{"compound": "bcc Mo", "system": "uniaxial ε_[001] = +2.4%, ε⊥ = 0", "method": "r2SCAN meta-GGA", "remark": "doubtful", "strain energy Es [meV per atom]": 13.27}
{"compound": "GaTlSTe", "space_group": "No. 156", "system": "(0001) plane strained biaxially by +3%, remaining dimensions unchanged", "method": "r2SCAN+D3(BJ)", "mean nearest-neighbour distance [angstrom]": 2.633, "minimum distance from Tl to its nearest neighbors [angstrom]": 2.621, "maximum distance from Tl to its first-shell neighbors [angstrom]": 2.859}
{"compound": "Mo6SnPb", "space_group": "Pm-3", "system": "+1.5% biaxial strain in the (001) plane", "method": "r2SCAN meta-GGA", "density [g/cc]": 10.88, "mean nearest-neighbour distance [angstrom]": 2.616, "minimum distance from Sn to its nearest neighbors [angstrom]": 2.846, "maximum distance from Sn to its first-shell neighbors [angstrom]": 2.894, "perpendicular strain ε⊥ along the (001) normal [%]": -1.010}
{"compound": "Cu₃Ni₄", "space_group": "No. 139", "method": "HISS", "calculated E_gap [eV]": 0.00}